Calculated properties

LAK on r²SCAN geometries gives an O atom (bonded to 1 In, 2 Ga and 1 Zn at 1.86 to 2.20 Å) in melt-quenched amorphous InGaZnO$_{4}$ (quench rate 270 K/ps) (defect-free, melt-quenched sample 7) (remark: such values missed their lab check; a learned potential made the glass; the sign means little, as η is near 1) a ¹⁷O C_Q of 1.60 MHz.